Computed values

* polar orthorhombic (Pca21) HfO2 with Sr on 6.25% of the cation sites and compensating vacancies on 3.12% of the O sites, (001) film at 0% biaxial strain, one quasi-random Hf30Sr2O62 cell: r²SCAN+rVV10 average bond length l_av of Sr 2.446 Å
* (Sr, Zr)-codoped w-GaN with Sr on 12.5% and Zr on 12.5% of cation sites, stress-free, one quasi-random Ga36Sr6Zr6N48 cell: r²SCAN+rVV10 average bond length l_av of Sr 2.407 Å